{"formula": "a free-standing (211) film of 5 cation layers cut from antipolar orthorhombic (Pbca) ZrO2", "case": "indexed on a 10.1 × 5.3 × 5.1 Å cell, at +1.5% biaxial strain, bare", "xc": "r2SCAN+rVV10", "remark": "not checked against measurements", "in-plane normal stress of the equally strained bulk along the 7.43 Å lattice vector (positive in tension) [GPa]": 5.48, "in-plane normal stress of the equally strained bulk transverse to the 7.43 Å lattice vector (positive in tension) [GPa]": 5.66, "magnitude of the in-plane shear stress along the 7.43 Å cell edge in the bulk crystal at the same strain [GPa]": 0.51, "tensile (+) or compressive (−) surface stress along the cell's 7.43 Å axis [N/m]": 3.14, "surface stress σ_s perpendicular to the 7.43 Å cell vector (negative if compressive) [N/m]": 3.40, "magnitude of the shear component of the surface stress along the 7.43 Å axis [N/m]": 0.03}